compound, space group, system, method, volume [Å³ per atom]
Co2Ir3, P6_3/mmc, -, r²SCAN, 13
beryllium carbonate, P4_122, -, r²SCAN, 10
Cs6Li6Sc47In37Te96, P-3m1, ISPIN = 1, r2SCAN+rVV10, 30
KHf3TiN5, R3m, -, r²SCAN, 12
V12Co8ZnSi3, R-3m, -, r²SCAN, 12
UZrN2, R-3m, -, r²SCAN, 13
InTaN2, Ima2, -, r²SCAN, 17
KLiGeAs2, I-4m2, -, r²SCAN, 23
Re10OsC3N2, P3m1, -, r²SCAN, 12
LiHg33Ga3Se36, P31m, -, r2SCAN+rVV10, 29
Zr4Sb3, I-43d, -, r2SCAN+rVV10, 23
Li2Ni2Ga2Ge, R3m, -, r²SCAN, 13